Within HSE06 on r2SCAN geometries, an O atom (bonded to 4 Zn; 3.95 Å from the defect) at an O vacancy (charge +2; the missing O was bonded to 2 In, 1 Ga and 1 Zn; nearest metals In at 2.0 Å, Zn at 2.1 Å, Ga at 2.3 Å, In at 2.8 Å and In at 2.8 Å) in amorphous InGaZnO₄ quenched at 3 K/ps (remark: such values missed their lab check; a learned potential made the glass; includes a lasting rearrangement of the glass) is found to have a quadrupole coupling C_Q of ¹⁷O of 1.45 MHz. The reaction [C2H2O2]H* + RuO4 → [C2H2O2]ORuO2(OH)* at a full inhibitor layer of acetic acid (bound by AcOH + OH* → C2H3O2* + H2O; 3.4 per nm²) on amorphous SiO₂ with 4.1 OH/nm² (supercell area of 1.45 nm²) was studied in r2SCAN+rVV10 (remark: not checked against measurements; one patch of a glass that a learned potential made; the slab has a lower form), where its transition-state energy (relative to the separated reactants) equals 0.78 eV, its activation barrier (from the adsorbed state) equals 1.38 eV and its reaction energy (from the separated reactants to the adsorbed products) equals -1.18 eV. Within r²SCAN, Al on In's site next to C on O's site in bixbyite In2O3 (Ia-3) (charge +2, on the In site with 6 O at 2.13 to 2.23 Å) is found to have a Bader charge of In (one atom 3.3 Å from the defect's centre, the lower in value of 2 sorts there) of 1.60 e, a Bader charge of In (one atom 3.3 Å from the defect's centre, the higher in value of 2 sorts there) of 1.91 e, a Bader charge of O (mean over 2 atoms 3.5 Å from the defect's centre) of -1.27 e, a Bader charge of In (one atom 3.5 Å from the defect's centre) of 1.90 e, a Bader charge of O (one atom 3.8 Å from the defect's centre) of -1.26 e and a Bader charge of In (mean over 2 atoms 3.8 Å from the defect's centre) of 1.92 e. the capture of a free electron by vapor-phase Ta(GeH₃)Cl₄ with dissociation to TaCl₄⁻ + GeH₃ was studied in PBE0-D3(BJ)//ωB97X-D3(BJ) (remark: not checked against measurements; a ground state's spin is unsure), where its thermochemical threshold energy at 0 K equals 0.02 eV. a vacuum-separated HfO₂ (011) slab containing 8 cation planes and constructed from the non-centrosymmetric orthorhombic structure (space group Pca2_1) (polar c axis, coverage of 3 NH₃ per 37 Å² on each face) was studied in r2SCAN+rVV10 (remark: not checked against measurements), where its mean bond length of O bound to 3 cations (at the polarization's negative face) equals 2.08 Å, its mean Bader charge of O bound to 3 cations (at the polarization's negative face) equals -1.30 e, its mean bond length of OH bound to 2 cations (at the polarization's negative face) equals 2.18 Å and its mean Bader charge of OH bound to 2 cations (at the polarization's negative face) equals -0.71 e. Pca2₁ HfO₂ with 3.12% Ta on cation sites and 1.56% N on anion sites (fully relaxed (zero stress), one Hf₃₁TaO₆₃N SQS realization, single ferroelectric domain, Voigt axes 1 ∥ long lattice vector and 3 ∥ P counted from fluorite) was studied in GGA-PBEsol (remark: not checked against measurements), where its elastic constant C11 equals 393 GPa, its elastic constant C22 equals 401 GPa, its elastic constant C33 equals 394 GPa, its elastic constant C23 equals 133 GPa, its elastic constant C13 equals 119 GPa and its elastic constant C12 equals 152 GPa. Cl incorporated on the C sublattice in 4H-SiC (4H polytype, charge -1, on the C site with 4 Si at 1.88 to 1.90 Å, atom: Si with 3 C at 1.85 Å and 3 Si at 2.48 Å, 2.6 Å from the defect) was studied in PBEsol ΔSCF on r2SCAN geometries (remark: such values missed their lab check; the frozen core may make Si's shifts 10 to 20% too large), where its core-level Si 2p binding-energy shift (relative to the same site in the perfect crystal) equals -1.28 eV and its core-level Si 2p binding-energy shift (relative to the mean over Si's sites in the perfect crystal) equals -1.26 eV. a homoepitaxial Mo adatom at a close-packed step of Mo(110), Al solute atoms sitting in every other site of the step edge was studied in transition-state theory on r2SCAN+rVV10 (remark: this method missed its lab check on barriers; the adatom is metastable, as it's lower once it enters or rearranges the surface; the slab's magnetism may be an artefact; the added element's arrangement is assumed), where its rate per path of hopping on the terrace (25 °C) equals 52 s⁻¹, its rate per path of hopping on the terrace (100 °C) equals 6900 s⁻¹, its rate per path of hopping on the terrace (250 °C) equals 1.8e+06 s⁻¹ and its rate per path of hopping on the terrace (400 °C) equals 4e+07 s⁻¹. CH₃CHC* dissociation into CH₂CHC* and H* on the Si-terminated C49-TiSi₂(021) surface (a < c < b) was studied in rev-vdW-DF2 (remark: this method missed its lab check), where its activation barrier from the adsorbed reactant equals 0.93 eV. the surface reaction H₂O₂(ads) → 2 OH(ads) on Rh(111) with CH₃C preadsorbed at a coverage of 6.0 nm⁻² (A = 1.01 nm²) was studied in harmonic transition-state theory on rev-vdW-DF2 (remark: this method missed its lab check on clean surfaces' barriers), where its log10 of the forward rate constant in s⁻¹ (200 °C) equals 12.0, its log10 of the forward rate constant in s⁻¹ (300 °C) equals 12.2, its log10 of the forward rate constant in s⁻¹ (400 °C) equals 12.3 and its log10 of the backward rate constant in s⁻¹ (300 °C, per site at unit coverages) equals -8.0. Within PBE0-D3(BJ) on r2SCAN+rVV10 geometries, the reaction Si-O + H2 → Si-H + H-O of one molecule with one Si-O bond in 7 at.% F-doped silica glass (SiOF) modeled as Si₃₆F₈O₆₈ (for one representative 1.62 Å Si–O bond, attacked Si coordinated by 4 O, leaving O by 2 Si, Si–O–Si angle 142°) (remark: the same calculation in r2SCAN+rVV10 missed its lab check on reaction energies; the glass is a bond-switching model) is found to have a reaction energy (from the free gas and the empty glass, negative if favourable) of 1.06 eV. intermetallic Rh₂Al₉ (P2₁/c, monoclinic) was studied in r2SCAN+rVV10//rev-vdW-DF2, where its harmonic enthalpy of formation at 298 K equals -0.504 eV/atom. intermetallic HfRh₃ (Pm3̄m, cubic) (relaxed using the r2SCAN functional) was studied in HSE06 + Boltzmann transport with a constant mean free path (remark: not checked against measurements), where its transverse orbital magnetoresistance Δρ/ρ (averaged over three axes, with field times mean free path at 100 T nm) equals 0.31 %, its transverse orbital magnetoresistance Δρ/ρ (averaged over three axes, with field times mean free path at 1000 T nm) equals 17 %, its longitudinal orbital magnetoresistance Δρ/ρ (averaged over three axes, with field times mean free path at 100 T nm) equals 0.14 % and its longitudinal orbital magnetoresistance Δρ/ρ (averaged over three axes, with field times mean free path at 1000 T nm) equals 3.6 %. Within transition-state theory on rev-vdW-DF2//r2SCAN+rVV10, the reaction O-H* + Zr(NMe2)4 → O-Zr(NMe2)3* + HNMe2 (Zr(NMe2)4 = tetrakis(dimethylamido)zirconium) at a full inhibitor layer of (dimethylamino)trimethylsilane (bound by SiMe3(NMe2) + H* → SiC3H9* + C2H7N; 3.0 per nm²), less one molecule per cell, on hydroxylated monoclinic ZrO2(-111), with 4.5 bridging OH per nm² (1.33 nm² cell, gas at 10 Pa) (remark: not checked against measurements; a higher saddle may lie on the way; an unconfirmed saddle; with estimated vibrations) is found to have a log10 of the net rate per site in s⁻¹, ignoring competing reactions (150 °C) of -4.4, a log10 of the net rate per site in s⁻¹, ignoring competing reactions (250 °C) of -4.7 and a log10 of the net rate per site in s⁻¹, ignoring competing reactions (350 °C) of -5.0. Within ωB97M-V/SMD//B3LYP-D4, the first intermediate in the aqueous cleavage of the Ge-O bond of Ge(OH)3-OSiH3 (a cluster model of SiGe's oxide) by HF (3 further explicit waters, etchant at 1 mol/L, associative path; at this point: adduct) is found to have a Ge-O Wiberg bond order (bond to the leaving group) of 0.54, an intrinsic atomic orbital charge on the central Ge of 1.76 e, an intrinsic atomic orbital charge on the leaving O of -0.97 e and a Ge-F Wiberg bond order (new bond) of 0.47. The ligand transfer F* + Ga(CH3)3 → CH3* + GaF(CH3)2, which hands CH3 to a top Ga atom (originally bonded to 3 F and 2 O) on surface-fluorinated β-Ga₂O₃(010), 11.6 F nm⁻² (cell area 1.37 nm²) was studied in r2SCAN+rVV10 (remark: a ligand has nearly transferred in the adsorbed state; the surface is metastable, as it has a lower form), where its zero-point correction to the adsorption energy before reaction equals 0.01 eV. Within r2SCAN+rVV10, the reaction Ta(NMe2)5 → Ta(NMe2)4* + NMe2* (Ta(NMe2)5 = pentakis(dimethylamido)tantalum) at a full inhibitor layer of aniline (bound by aniline → C6H6N* + ½ H2; 1.9 per nm²), less one molecule per cell, on bare Ru(0001) (1.57 nm² cell) (remark: an unconfirmed saddle) is found to have a Bader charge of the reacting Ta atom at the transition state of 2.29 e and a Bader charge of the reacting N atom at the transition state of -1.07 e. Within r2SCAN+rVV10, a shorted capacitor of tetragonal (P4mm) KNbO3 (001) between Al(001) electrodes (16 cation planes thick, ending in NbO2 below and KO above, fcc Al strained to fit the film, abrupt single-domain model, polarized away from the top interface, planes counted from the interface that the polarization points away from) (remark: not checked against measurements; an electrode reconstructed) is found to have an out-of-plane polar cation-anion offset in cation plane 7 of 0.07 Å, an out-of-plane polar cation-anion offset in cation plane 8 of 0.12 Å, an out-of-plane polar cation-anion offset in cation plane 9 of 0.07 Å, an out-of-plane polar cation-anion offset in cation plane 10 of 0.12 Å, an out-of-plane polar cation-anion offset in cation plane 11 of 0.07 Å and an out-of-plane polar cation-anion offset in cation plane 12 of 0.10 Å. Within PBE0-D3(BJ)/SMD//B3LYP-D4, the NH₃-induced splitting of the Si–N bond in a water-solvated silicon nitride cluster (Si(NHSiH₃)₂F-NHSiH₃) (associative pathway, 3 additional explicit waters, etchant concentration 1 mol/L) (remark: this method missed its lab check) is found to have a Gibbs energy of the reactant complex relative to the separated reactants (25 °C) of 26.1 kJ/mol, a Gibbs energy of the first transition state relative to the separated reactants (Si-O forms and H transfer, 25 °C) of 64.5 kJ/mol, a Gibbs energy of the first intermediate relative to the separated reactants (adduct, 25 °C) of 26.9 kJ/mol, a Gibbs energy of the second transition state relative to the separated reactants (H transfer, 25 °C) of 40.2 kJ/mol, a Gibbs energy of the second intermediate relative to the separated reactants (adduct, 25 °C) of 19.8 kJ/mol and a Gibbs energy of the third transition state relative to the separated reactants (Si-N forms, 25 °C) of 83.9 kJ/mol. Cu on Al's site in alpha-Al2O3 (R-3c) (charge -1, spin 1/2, about C1 symmetry, nucleus: O with 3 Al at 1.80 to 1.91 Å and 1 Cu at 2.16 Å, 2.16 Å from the atom with the most spin) was studied in HSE, where its principal ¹⁷O hyperfine value (smallest in size) equals -4.29 MHz, its principal ¹⁷O hyperfine value (middle in size) equals -4.33 MHz, its principal ¹⁷O hyperfine value (largest in size) equals -16.8 MHz and its core-polarization part of the isotropic ¹⁷O hyperfine coupling equals 2.71 MHz. Within scalar-relativistic PBE0, an isolated neutral Ru–Cd atom pair (lowest electronic state found, relative to the separated-atom limit) (remark: not checked against measurements) is found to have an interaction energy (0.8 Å apart) of 580.7 eV, an interaction energy (0.9 Å apart) of 351.9 eV, an interaction energy (1 Å apart) of 222.6 eV, an interaction energy (1.1 Å apart) of 145.1 eV, an interaction energy (1.2 Å apart) of 95.62 eV and an interaction energy (1.3 Å apart) of 63.05 eV. SiFCH₃* on the Si-terminated RhSi(011) surface (MnP structure type, axes b < a < c) was studied in rev-vdW-DF2 (remark: this method missed its lab check), where its formation energy (against CH4(g), SiH4(g), HF(g) and H2(g)) equals -2.15 eV. Within HSE06 + Boltzmann transport with a constant relaxation time, intermetallic CaZn₂Al₂ (I4/mmm, tetragonal) (relaxed using the r2SCAN functional) (remark: the same calculation in r2SCAN missed its lab check on Hall coefficients for a constant mean free path) is found to have an ordinary weak-field Hall coefficient at 295 K (negative if electron-like) (field along a) of 0.881 ×10⁻¹⁰ m³/C, an ordinary weak-field Hall coefficient at 295 K (negative if electron-like) (field along c) of 0.483 ×10⁻¹⁰ m³/C and an ordinary weak-field Hall coefficient at 295 K (negative if electron-like) (averaged over directions) of 0.748 ×10⁻¹⁰ m³/C. The ligand transfer F* + BCl3 → Cl* + BFCl2, which hands Cl to the added Al atom (originally bonded to 5 F; already with 2 Cl in place of as many F) on defective α-AlF₃(011̄2) surface with one AlF₃ added as an ad-unit (cell area 1.92 nm²) was studied in RPBE//r2SCAN+rVV10 (remark: r2SCAN+rVV10 missed its lab check on barriers; a higher saddle may lie on the way; the barrier may be largely the molecule's release from another site), where its activation barrier (from the adsorbed state) equals 1.11 eV, its transition-state energy (relative to the separated reactants) equals 1.28 eV and its overall barrier (largest rise from any state to a later one, desorption included) equals 1.28 eV. Within r²SCAN, the lutetium silicide Lu₅Si₃ (P6₃/mcm, hexagonal) (relaxed using the r2SCAN functional) is found to have a ballistic conductance per area (across the (0001) plane) of 0.228 ×10¹⁵ S/m², a ballistic conductance per area (across the (10-10) plane) of 0.196 ×10¹⁵ S/m², a ballistic conductance per area (across the (11-20) plane) of 0.197 ×10¹⁵ S/m² and a ballistic conductance per area (across the (10-11) plane) of 0.222 ×10¹⁵ S/m². SrGeO₃ (ilmenite type) (fully relaxed, space group R3̄) was studied in HSE06 on r2SCAN+rVV10 geometries (remark: not checked against measurements; the ilmenite-type cell's phonons weren't tested), where its theoretical band gap equals 5.38 eV. C segregated to the coincidence interface between Cu(111) and Al-terminated wurtzite AlN(0001) (areal solute density 1/0.72 nm⁻², commensurate 13:9 surface cells, θ = 13.9°, ε(AlN) = -2.2%, -2.2%) was studied in RPBE (remark: not checked against measurements; an idealized interface, with no sites tried inside the AlN), where its segregation energy from an interstitial site in bulk Cu (negative if bound) (most stable site) equals -0.62 eV. AlHBr(ads) → AlH(ads) + Br(ads) on Al₃Sc(111) with mixed Al/Sc termination was studied in optB88-vdW//rev-vdW-DF2 (remark: the same calculation in rev-vdW-DF2 missed its lab check), where its activation barrier from the adsorbed reactant equals 0.21 eV. Within PBE0-D3(BJ)//ωB97X-D3(BJ), gaseous Ca(OH) (name: hydroxocalcium) (remark: not checked against measurements) is found to have a vertical ionization energy of 5.56 eV, an adiabatic ionization energy of 5.48 eV, a vertical electron affinity of 0.73 eV, an adiabatic electron affinity of 0.76 eV and an anion vertical detachment energy of 0.78 eV. Within rev-vdW-DF2, an adatom of Mo on free-standing monolayer 2H-WSe2 is found to have a most stable charge with Fermi level in mid gap of 0.00 e. the aqueous cleavage of the Al-O bond of Al(OH)2(H2O)-OSi(OH)3 (a cluster model of a silicate of Al) by two HF (3 further explicit waters, etchant at 1 mol/L, its parts already together, a path on which the metal first binds the new group) was studied in PBE0-D3(BJ)/SMD//B3LYP-D4 (remark: this method missed its lab check; includes the metal's uptake of water; the metal may hold too few waters; forms with a further bridge, which can be much lower, were left out), where its Gibbs energy of the third intermediate relative to the separated reactants (with the bond whole and a new group other than water on the metal, 25 °C) equals -54.4 kJ/mol, its Gibbs energy of the fourth transition state relative to the separated reactants (Al-O breaks, 25 °C) equals -44.8 kJ/mol and its Gibbs energy of the product complex relative to the separated reactants (25 °C) equals -71.8 kJ/mol. Within r2SCAN ΔSCF on HSE06 geometries, an O atom (bonded to 2 Si at 1.59 to 1.60 Å with an angle of 148°; 5.6 Å into the amorphous SiO2 from the interface) in a stack of non-crystalline La₂O₃ layer over a non-crystalline SiO₂ underlayer (remark: atoms' shifts narrowly missed their lab check; one small model of the interface; includes this model's interface dipole) is found to have a core-level O 1s binding-energy shift (relative to the mean line inside the amorphous La2O3) of 4.25 eV.